Simulation summary

Formula & System & Method & Remark & Energy above the wurtzite film [meV per formula unit] \\
\hline
held-flat layered hexagonal Al₀.₇₅Sc₀.₂₅N with 6.25% O substituting on the anion sublattice and 2.08% charge-compensating vacancies on the cation sublattice & clamped to the wurtzite phase's (0001) plane at -2% biaxial strain, one quasi-random Al35Sc12N45O3 cell & r2SCAN+rVV10 & not checked against measurements & 427.2 \\
layered hexagonal AlN, held flat, with Si substituted on 6.25% of cation sites and 2.08% of cation sites left vacant for charge compensation & clamped to the wurtzite phase's (0001) plane at +3% biaxial strain, one quasi-random Al44Si3N48 cell & HSE06 on r2SCAN+rVV10 geometries & not checked against measurements & 205.9 \\